{"compound": "methylated amorphous SiO2 (a model of SiOCH), with 2.8 Si-CH3 and 1.4 OH per nm²", "system": "reaction O-[C3H9Si]* + Al(iBu)3 → O-Al(iBu)2* + [C3H9Si]iBu (Al(iBu)3 = triisobutylaluminium) at a full inhibitor layer of (dimethylamino)trimethylsilane (bound by SiMe3(NMe2) + H* → SiC3H9* + C2H7N; 0.7 per nm²), 1.45 nm² cell, gas at 10 Pa", "method": "transition-state theory on r²SCAN+rVV10", "remark": "not checked against measurements; one patch of a glass that a learned potential made; the slab may have a lower form; with estimated vibrations", "log10 of the prefactor of the reaction from the adsorbed state in s⁻¹ (250 °C)": 11.7, "log10 of the rate constant of the reaction from the adsorbed state in s⁻¹ (250 °C)": -5.7}